crystal, symmetry, system, theory, result
HfTiNi2Si4, Pm, -1% uniaxial strain along [100], DFT-PBE, "energy relative to the unstrained cell 0.958 meV/atom; uniaxial stress, positive in tension -1.759 GPa"
Ni4B3, "Pnma, orthorhombic", -0.8% biaxial strain in the (010) plane, PET-OMAD-S (machine-learned potential), "energy relative to the unstrained cell 0.908 meV/atom; mean in-plane stress, positive in tension -2.394 GPa"
ordered MnSi0.25Ge0.75, "R3, rhombohedral", "+3% biaxial strain in the (11-20) plane, other dimensions held", PET-OMat-S (machine-learned potential), "energy relative to the unstrained cell 21.44 meV/atom; mean in-plane stress, positive in tension 8.046 GPa"
beta-Si3N4, P63/m, +1% uniaxial strain along [1-100], DFT-PBE, "energy relative to the unstrained cell 1.010 meV/atom; uniaxial stress, positive in tension 3.180 GPa"
Pb3ZrTi2O9, "Pm, monoclinic", +1.2% biaxial strain in the (001) plane, MACE-MPA-0+D3(BJ) (machine-learned potential), "energy relative to the unstrained cell 2.260 meV/atom; mean in-plane stress, positive in tension 2.221 GPa"
Ti3VC2N2, "R-3m, rhombohedral", -0.8% uniaxial strain along [0001], GFN1-xTB (tight binding), "energy relative to the unstrained cell 0.391 meV/atom; uniaxial stress, positive in tension -2.492 GPa"
CaSrTi2O6, Amm2, -1% biaxial strain in the (001) plane, PET-OMat-S (machine-learned potential), "energy relative to the unstrained cell 2.512 meV/atom; mean in-plane stress, positive in tension -3.350 GPa"
chalcopyrite magnesium silicon nitride, "I-42d, tetragonal", +3% uniaxial strain along [110], DFT-PBE, "energy relative to the unstrained cell 5.306 meV/atom; uniaxial stress, positive in tension 4.998 GPa"
2H-tin disulfide, "P-3m1, trigonal", +0.5% uniaxial strain along [1-100], r²SCAN+D3(BJ), "energy relative to the unstrained cell 0.210 meV/atom; uniaxial stress, positive in tension 0.622 GPa"
Mo2S2SeTe, "P3m1, trigonal", -3% biaxial strain in the (0001) plane, DFT (LDA), "energy relative to the unstrained cell 28.41 meV/atom; mean in-plane stress, positive in tension -8.237 GPa"
ScInN2, Cm, -3.6% uniaxial strain along [100], PET-OMAD-S (machine-learned potential), "energy relative to the unstrained cell 12.36 meV/atom; uniaxial stress, positive in tension -9.745 GPa"
MnCoB2, "Pmn2_1, orthorhombic", +1.2% uniaxial strain along [001], CHGNet 0.3.0 (machine-learned potential), "energy relative to the unstrained cell 0.551 meV/atom; uniaxial stress, positive in tension 2.012 GPa"